Simulation summary

According to HSE06@PBE, Zn2GeSe4 (I-42m) has a calculated band gap of 2.3 eV.

According to HSE06, a 2D sheet of Sb2SeTe2 (bilayer, 180° twist, Se on top of Sb) has a calculated band gap of 0.6 eV.

At the optB88-vdW level, InAlAs2 (Pmc21) shows a calculated band gap of 0.8 eV.

At the AM05 level, AgLi2Bi (Fm-3m) shows a calculated band gap of 0.0 eV.

According to HSE06@PBE, Pb3CdSe4 (C2/m) has a calculated band gap of 1.2 eV.

At the HSE06@PBE level, MgZnSnSiO6 (R3) ((1,1) superlattice) shows a calculated band gap of 4.5 eV.

According to r²SCAN+rVV10, SnGe3S2TeSe (Pm) ((2,2) superlattice) has a calculated band gap of 0.4 eV.

At the revPBE+D3(BJ)+SOC level, a 2D sheet of Cd2AsI (bilayer, 180° twist, I above a hollow site) (remark: doubtful: the gap is so narrow that the bands may be crossed or inverted) shows a calculated band gap of 0.1 eV.

According to LDA, Pb2ZrRuO6 (R3m) has a calculated band gap of 0.0 eV.

At the PBE+D3 level, a sheet of SbGaSe2S (two layers, turned 180°, Se over S) shows a calculated band gap of 0.5 eV.

At the GW (G0W0@PBEsol) level, 4H-ZnS (P63mc) shows a calculated band gap of 3.1 eV. In experiments on it, the band gap is 3.85 eV (4H).

At the HSE06 level, CuPt-ordered GaAlAs2 shows a calculated band gap of 1.5 eV.